Computed values

DFT-PBEsol predicts that tetragonal Pd2Si (P4/nmm, #129) has a bulk modulus of 190 GPa.

DFT-HSE06 predicts that trigonal WVC2 (P31m, #157) has a bulk modulus of 315 GPa.

DFT-r2SCAN predicts that rhombohedral LaIrCuZn (R3m, #160) has a bulk modulus of 91 GPa.

DFT-PBEsol gives tetragonal InGaN2 (P-4m2, #115) a bulk modulus of 158 GPa.